DFT results

Compound & Space group & Case & Method & Remark & Result \\
\hline
Ba5La3S8 & R-3m & Sr substituting for Ba (site 2 of 3), 1 in 10 & DFT-r2SCAN & - & electronic density of states near the Fermi level (within about 0.4 eV) 0.342 states/eV per atom \\
tetragonal calcium rhodium indium antimonide (Ca$_2$Rh$_4$InSb$_3$) & P$\bar{4}$m2, No. 115 & neutral Rh vacancy defect (site 2 of 3), calculated in a cell of 30 atoms & BEEF-vdW & - & electronic density of states near the Fermi level (within about 0.4 eV) 0.599 states/eV per atom \\
tetragonal TiNbCN & I4$_1$md, No. 109 & Ta at the Nb position, substituted fraction x = 1/8 & DFT-PBEsol & - & electronic density of states near the Fermi level (within about 0.4 eV) 0.341 states/eV per atom \\
Hf4Pd & I4/mmm & Nb substituting for Hf (13-fold site), 1 in 20 & DFT-r2SCAN & - & electronic density of states near the Fermi level (within about 0.4 eV) 0.946 states/eV per atom \\
Y7ScSi8 & C2/m & close pair & GAM & - & electronic density of states near the Fermi level (within about 0.4 eV) 0.520 states/eV per atom \\
HfPd6Zn5 & Cmmm & - & DFT-r2SCAN & - & electronic density of states near the Fermi level (within about 0.4 eV) 0.316 states/eV per atom \\
cubic Rh$_7$Pt intermetallic & Fm$\bar{3}$m, No. 225 & - & r2SCAN+rVV10 & - & electronic density of states near the Fermi level (within about 0.4 eV) 1.335 states/eV per atom \\
rhombohedral YPt$_4$GaAl$_2$ intermetallic & R$\bar{3}$m, No. 166 & neutral Ga vacancy defect, calculated in a cell of 32 atoms & rev-vdW-DF2 & - & electronic density of states near the Fermi level (within about 0.4 eV) 0.338 states/eV per atom \\
cubic vanadium gallium nitride (V$_3$Ga$_2$N) & P4$_1$32, No. 213 & - & mBEEF & - & electronic density of states near the Fermi level (within about 0.4 eV) 0.590 states/eV per atom \\
Y4Ir4Ga & C2/m & neutral Ga-on-Ir antisite (10-fold site), 27-atom cell & DFT-HSE06 & - & electronic density of states near the Fermi level (within about 0.4 eV) 0.469 states/eV per atom \\
orthorhombic copper germanium sulfide (Cu$_2$GeS$_3$) & Imm2, No. 44 & Mg at the Cu position, substituted fraction x = 1/10 & DFT-HSE06 & - & electronic density of states near the Fermi level (within about 0.4 eV) 0.090 states/eV per atom \\
Ti2WCuAl8 & Amm2 & Si substituting for Al (next to 6 Al, 2 Cu, 2 Ti and 2 W), 1 in 24 & DFT-HSE06 & - & electronic density of states near the Fermi level (within about 0.4 eV) 0.343 states/eV per atom \\
L21 TiCu$_2$Al & - & In at the Al position, substituted fraction x = 1/8 & r2SCAN-L & - & electronic density of states near the Fermi level (within about 0.4 eV) 0.465 states/eV per atom \\
cubic GdCu$_2$ intermetallic & Fd$\bar{3}$m, No. 227 & - & DFT-r2SCAN & - & electronic density of states near the Fermi level (within about 0.4 eV) 0.728 states/eV per atom; spin polarization P close to the Fermi level 6.66 %; largest on-site spin moment 6.982 μ_B \\
Hf5C3Sn2 & P-1 & neutral Sn-on-Hf antisite (site 2 of 3), 30-atom cell & r2SCAN+D3(BJ)+SOC & - & electronic density of states near the Fermi level (within about 0.4 eV) 0.293 states/eV per atom \\
orthorhombic Cr$_3$Fe$_2$Ir$_4$ intermetallic & Immm, No. 71 & - & DFT-PBEsol & not the ground state; doubtful & electronic density of states near the Fermi level (within about 0.4 eV) 1.143 states/eV per atom; spin polarization P close to the Fermi level -12.09 %; G$_H$ 147.3 GPa; Hill-averaged Young's modulus 359.8 GPa; ω$_{max}$(Γ) of the simulation cell 269.9 cm⁻¹; largest on-site spin moment 2.094 μ_B \\
CrPd5P & P4/mmm & neutral Pd vacancy (12-fold site), 28-atom cell & DFT-r2SCAN & - & electronic density of states near the Fermi level (within about 0.4 eV) 0.631 states/eV per atom; spin polarization P close to the Fermi level 60.14 %; total spin magnetic moment of the cell 15.18 μ_B; largest on-site spin moment 3.615 μ_B \\
Zr2Ti4CrN7 & I4/mmm & - & r2SCAN+rVV10 & not the ground state & electronic density of states near the Fermi level (within about 0.4 eV) 0.401 states/eV per atom; spin polarization P close to the Fermi level -0.04 %; largest on-site spin moment 2.535 μ_B \\
triclinic lithium oxide (LiO$_8$) & P$\bar{1}$, No. 2 & K at the Li position, substituted fraction x = 1/4 & DFT-r2SCAN & doubtful: the average over energy may be far from the value at the Fermi level itself, and can even change the other way & electronic density of states near the Fermi level (within about 0.4 eV) 0.284 states/eV per atom \\
cubic perovskite strontium ferrate(IV) & - & K at the Sr position, substituted fraction x = 1/8 & DFT-HSE06 & - & electronic density of states near the Fermi level (within about 0.4 eV) 0.068 states/eV per atom; spin polarization P close to the Fermi level 88.84 %; largest on-site spin moment 3.570 μ_B \\
Sr2MgZn & Fm-3m & Li substituting for Mg, 1 in 8 & DFT-HSE06 & - & electronic density of states near the Fermi level (within about 0.4 eV) 0.704 states/eV per atom \\
triclinic titanium vanadium tin selenide (TiVSn$_2$Se$_8$) & P1, No. 1 & As at the Se position (site 6 of 8), substituted fraction x = 1/16 & rVV10 & - & electronic density of states near the Fermi level (within about 0.4 eV) 0.444 states/eV per atom; spin polarization P close to the Fermi level 17.78 %; total spin magnetic moment of the cell 1.446 μ_B; largest on-site spin moment 1.108 μ_B \\
tetragonal Ag2CuSnSe4 & I-4 & neutral tin vacancy (V(Sn)), 32-atom supercell & GAM & - & electronic density of states near the Fermi level (within about 0.4 eV) 0.697 states/eV per atom \\
shandite-type Pd$_3$Pb$_2$Se$_2$ & - & Sb at the Pb position (6-fold site), substituted fraction x = 1/8 & r2SCAN+SOC & - & electronic density of states near the Fermi level (within about 0.4 eV) 0.349 states/eV per atom \\